DFT results

CdSe (cadmium(II) selenide) in P6_3mc, Li_Cd, 2b site (1/3, 2/3, 0.25) by r2SCAN+rVV10 with HSE06 band edges (remark: further charges may be stable) → unpaired electrons (charge 0) 1, unpaired electrons (charge -1) 0.00
ZnCN2 (zinc carbodiimide) in I-42d, N_Zn by r2SCAN with HSE06 band edges → unpaired electrons (charge +1) 0.00, unpaired electrons (charge 0) 1, unpaired electrons (charge -1) 0.00
Cs2I4O11 in P21/c, Cs vacancy, site 4e at 0.12 0.25 0.06 by r2SCAN with HSE06 band edges → unpaired electrons (charge +3) 2, unpaired electrons (charge -1) 0.00
Cu2MgSnTe4 in I-4, Mg_Sn by r2SCAN+rVV10 with HSE06 band edges (remark: further charges may be stable) → unpaired electrons (charge -1) 1, unpaired electrons (charge -2) 0.00
Be2S3Zn in Fdd2, Va_Be, Wyckoff position 8a (0, 0, 0.5) by r2SCAN with HSE06 band edges (remark: further charges may be stable) → unpaired electrons (charge +2) 0.00, unpaired electrons (charge 0) 0.00, unpaired electrons (charge -1) 1, unpaired electrons (charge -2) 0.00
BaS3Te in Pnma, Co_Te by r2SCAN+rVV10 with HSE06 band edges → unpaired electrons (charge +3) 0.00, unpaired electrons (charge +2) 1, unpaired electrons (charge 0) 1, unpaired electrons (charge -2) 3
SrSc2O4 in Pnma, N on O's site, site 4c at 0.29 0.25 0.84 by r2SCAN with HSE06 band edges → unpaired electrons (charge +3) 0.00, unpaired electrons (charge +2) 1, unpaired electrons (charge +1) 2, unpaired electrons (charge 0) 1, unpaired electrons (charge -1) 0.00
N4WZn3 in Pmn2_1, Zn_i by r2SCAN with HSE06 band edges (remark: further charges may be stable) → unpaired electrons (charge +2) 0.00, unpaired electrons (charge +1) 1, unpaired electrons (charge 0) 0.00
In2SeTe2 in Cc, Sn_In, Wyckoff position 4a (0.05, 0.26, 0.51) by r2SCAN+rVV10 with HSE06 band edges → unpaired electrons (charge +1) 0.00, unpaired electrons (charge 0) 1, unpaired electrons (charge -1) 0.00
Au2BaO4 in I4_1/a, Va_O by r2SCAN with HSE06 band edges → unpaired electrons (charge 0) 0.00, unpaired electrons (charge -1) 1, unpaired electrons (charge -2) 0.00
C16H16O5S in P-1, Va_H, 2i site at (0.14, 0.72, 0.47) by r2SCAN+rVV10 with HSE06 band edges (remark: From another starting structure this defect rearranged the whole cell, so a lower form exists, its energies are upper limits, and its levels may be wrong) → unpaired electrons (charge +1) 0.00, unpaired electrons (charge 0) 1, unpaired electrons (charge -1) 0.00
La3O6Y in R-3, Mg_La by r2SCAN with HSE06 band edges → unpaired electrons (charge +2) 1, unpaired electrons (charge +1) 0.00, unpaired electrons (charge 0) 1, unpaired electrons (charge -1) 0.00
Cu2HfSTe2 in C2/m, Nb_Hf by r2SCAN with HSE06 band edges → unpaired electrons (charge +1) 0.00, unpaired electrons (charge 0) 1
O9S2TlV in P2_12_12_1, Va_O, Wyckoff position 4a (0.05, 0.59, 0.36) by r2SCAN with HSE06 band edges (remark: further charges may be stable) → unpaired electrons (charge +2) 0.00, unpaired electrons (charge +1) 1, unpaired electrons (charge 0) 0.00
SrSeO3 (strontium selenite) in P2_1/c, Va_Sr by r2SCAN+rVV10 with HSE06 band edges → unpaired electrons (charge +2) 2, unpaired electrons (charge -1) 1, unpaired electrons (charge -2) 0.00
S3SnSr in Pnma, H_i by r2SCAN with HSE06 band edges (remark: further charges may be stable) → unpaired electrons (charge +1) 0.00, unpaired electrons (charge 0) 1